DFT results

Hf3Ni2IrGa3 (P-62m) was studied in r2SCAN, where its plasma frequency ωp equals 2.94 eV, its root-mean-square Fermi velocity equals 3.38 ×10⁵ m/s, its ρ0λ product equals 21.2 ×10⁻¹⁶ Ω m², its minimum plasma energy ħω_p equals 1.41 eV, its largest principal plasma frequency equals 4.69 eV and its ρλ along the most favorable axis equals 8.90 ×10⁻¹⁶ Ω m². AgMg2Zn3 (R-3m, #166) was studied in r2SCAN, where its plasma frequency ωp equals 6.47 eV, its root-mean-square Fermi velocity equals 10.6 ×10⁵ m/s, its ρ0λ product equals 13.2 ×10⁻¹⁶ Ω m², its minimum plasma energy ħω_p equals 6.33 eV, its largest principal plasma frequency equals 6.54 eV and its ρλ along the most favorable axis equals 12.9 ×10⁻¹⁶ Ω m². Within r2SCAN, LaY2Ru (Pnma) is found to have a plasma frequency ωp of 1.94 eV, a root-mean-square Fermi velocity of 2.12 ×10⁵ m/s, a ρ0λ product of 30.1 ×10⁻¹⁶ Ω m², a minimum plasma energy ħω_p of 1.74 eV, a largest principal plasma frequency of 2.17 eV and a ρλ along the most favorable axis of 25.9 ×10⁻¹⁶ Ω m². HfIn2Mg (P4/mmm, #123) was studied in r2SCAN, where its plasma frequency ωp equals 5.04 eV, its root-mean-square Fermi velocity equals 7.99 ×10⁵ m/s, its ρ0λ product equals 17.1 ×10⁻¹⁶ Ω m², its minimum plasma energy ħω_p equals 4.95 eV, its largest principal plasma frequency equals 5.22 eV and its ρλ along the most favorable axis equals 16.6 ×10⁻¹⁶ Ω m². Within r2SCAN, AuGa (I4/mcm, #140) is found to have a plasma frequency ωp of 3.66 eV, a root-mean-square Fermi velocity of 8.00 ×10⁵ m/s, a ρ0λ product of 32.6 ×10⁻¹⁶ Ω m², a minimum plasma energy ħω_p of 3.07 eV, a largest principal plasma frequency of 4.62 eV and a ρλ along the most favorable axis of 21.9 ×10⁻¹⁶ Ω m². Within r2SCAN, CaRhSi (P21/c, #14) is found to have a plasma frequency ωp of 2.52 eV, a root-mean-square Fermi velocity of 3.91 ×10⁵ m/s, a ρ0λ product of 32.4 ×10⁻¹⁶ Ω m², a minimum plasma energy ħω_p of 1.77 eV, a largest principal plasma frequency of 2.91 eV and a ρλ along the most favorable axis of 25.1 ×10⁻¹⁶ Ω m². Within r2SCAN, CoGeSc (P4/nmm, #129) is found to have a plasma frequency ωp of 2.70 eV, a root-mean-square Fermi velocity of 3.55 ×10⁵ m/s, a ρ0λ product of 25.4 ×10⁻¹⁶ Ω m², a minimum plasma energy ħω_p of 2.55 eV, a largest principal plasma frequency of 2.97 eV and a ρλ along the most favorable axis of 22.3 ×10⁻¹⁶ Ω m². LaRh3Sn2 (P6/mmm, #191) was studied in r2SCAN, where its plasma frequency ωp equals 4.16 eV, its root-mean-square Fermi velocity equals 5.52 ×10⁵ m/s, its ρ0λ product equals 18.3 ×10⁻¹⁶ Ω m², its minimum plasma energy ħω_p equals 2.32 eV, its largest principal plasma frequency equals 6.41 eV and its ρλ along the most favorable axis equals 8.65 ×10⁻¹⁶ Ω m². Within r2SCAN+U, Ba3NiRuIrO9 (P-3m1) is found to have a plasma frequency ωp of 0.57 eV, a root-mean-square Fermi velocity of 0.73 ×10⁵ m/s, a ρ0λ product of 118 ×10⁻¹⁶ Ω m², a minimum plasma energy ħω_p of 0.19 eV, a largest principal plasma frequency of 0.69 eV and a ρλ along the most favorable axis of 83.2 ×10⁻¹⁶ Ω m². Within r2SCAN, Ag3Ga2Zn4 (P3m1, #156) is found to have a plasma frequency ωp of 6.76 eV, a root-mean-square Fermi velocity of 10.4 ×10⁵ m/s, a ρ0λ product of 12.2 ×10⁻¹⁶ Ω m², a minimum plasma energy ħω_p of 6.72 eV, a largest principal plasma frequency of 6.77 eV and a ρλ along the most favorable axis of 11.3 ×10⁻¹⁶ Ω m². Within r2SCAN+rVV10, L10 silver antimony telluride is found to have a plasma frequency ωp of 4.56 eV, a root-mean-square Fermi velocity of 7.72 ×10⁵ m/s, a ρ0λ product of 19.6 ×10⁻¹⁶ Ω m², a minimum plasma energy ħω_p of 3.88 eV, a largest principal plasma frequency of 4.87 eV and a ρλ along the most favorable axis of 17.6 ×10⁻¹⁶ Ω m². InNb3Ta2 (P4/mmm, #123) was studied in r2SCAN, where its plasma frequency ωp equals 4.36 eV, its root-mean-square Fermi velocity equals 4.14 ×10⁵ m/s, its ρ0λ product equals 11.6 ×10⁻¹⁶ Ω m², its minimum plasma energy ħω_p equals 3.24 eV, its largest principal plasma frequency equals 4.82 eV and its ρλ along the most favorable axis equals 9.81 ×10⁻¹⁶ Ω m². Nb2PtZr2 (I4/mmm, #139) was studied in r2SCAN, where its plasma frequency ωp equals 4.84 eV, its root-mean-square Fermi velocity equals 4.40 ×10⁵ m/s, its ρ0λ product equals 9.70 ×10⁻¹⁶ Ω m², its minimum plasma energy ħω_p equals 4.03 eV, its largest principal plasma frequency equals 5.19 eV and its ρλ along the most favorable axis equals 8.57 ×10⁻¹⁶ Ω m². Within r2SCAN, Ca2Ge3InPd4 (P-4m2, #115) is found to have a plasma frequency ωp of 4.85 eV, a root-mean-square Fermi velocity of 6.12 ×10⁵ m/s, a ρ0λ product of 13.2 ×10⁻¹⁶ Ω m², a minimum plasma energy ħω_p of 3.47 eV, a largest principal plasma frequency of 5.41 eV and a ρλ along the most favorable axis of 10.4 ×10⁻¹⁶ Ω m². Within r2SCAN, HfNb2Pd (P4mm, #99) is found to have a plasma frequency ωp of 4.52 eV, a root-mean-square Fermi velocity of 4.28 ×10⁵ m/s, a ρ0λ product of 11.0 ×10⁻¹⁶ Ω m², a minimum plasma energy ħω_p of 3.77 eV, a largest principal plasma frequency of 4.86 eV and a ρλ along the most favorable axis of 9.51 ×10⁻¹⁶ Ω m². Within r2SCAN, La2NiRhGe4 (Amm2) is found to have a plasma frequency ωp of 4.22 eV, a root-mean-square Fermi velocity of 5.36 ×10⁵ m/s, a ρ0λ product of 15.6 ×10⁻¹⁶ Ω m², a minimum plasma energy ħω_p of 2.72 eV, a largest principal plasma frequency of 4.89 eV and a ρλ along the most favorable axis of 11.2 ×10⁻¹⁶ Ω m².